First-principles data

Compound & Space group & System & Method & Atomic volume [Å^3/atom] \\
\hline
GeSi3O8 & C2 & +2.4% uniaxial strain along [010] & AM05 & 14 \\
monoclinic PtNi$_4$Zn$_5$ & C2/m & uniaxial strain ε = +3% along [100] & PET-OMat-S (machine-learned potential) & 13 \\